Simulation summary

Within Boltzmann equation in r2SCAN+rVV10, Cu2CdSiTeSe3 (space group Cm) (temperature: 300, grain: 1) is found to have an orientation-averaged phonon thermal conductivity at 300 K from r²SCAN Boltzmann transport calculations of 3.26 W m⁻¹ K⁻¹, a κ_lat along the lowest-conductivity axis (T = 300 K, BTE, r²SCAN) of 2.94 W m⁻¹ K⁻¹, a κph anisotropy ratio (max/min, 300 K, r2SCAN-BTE) of 1.18, a mean fractional phonon linewidth at T = 300 K from r²SCAN Boltzmann transport calculations of 3.17 %, a proportion of κL due to wave-like phonon tunnelling at 300 K (Boltzmann equation, r2SCAN) of 3.24 % and an orientationally averaged lattice thermal conductivity κ_lat for 1 nm grains at 300 K from the Boltzmann transport equation with r2SCAN of 0.306 W m⁻¹ K⁻¹.